Simulation summary

When Te substituting for Si (site 4 of 5) in SiC (P3m1) (1 in 20) is calculated with r2SCAN+rVV10, the ΔE_sub is 7.57 eV.

We ran DFT-LDA on a platinum-for-palladium substitution in ScPdP (P31m, trigonal) (sublattice concentration 1/9) (remark: doubtful: it includes the strain energy of another functional's geometry) and found that its ΔE_sub is -0.01 eV.

When a sulfur-for-phosphorus substitution (next to 3 Ta and 3 W) in TaW2MoP4 (P-6m2, hexagonal) (sublattice concentration 1/16) is calculated with DFT (PBEsol), the ΔE_sub is 0.44 eV.

When a vanadium-for-hafnium substitution in Hf2CSn (R-3m, rhombohedral) (sublattice concentration 1/14) is calculated with r2SCAN+D3(BJ)-ATM (remark: doubtful: it includes the strain energy of another functional's geometry), the ΔE_sub is 1.28 eV.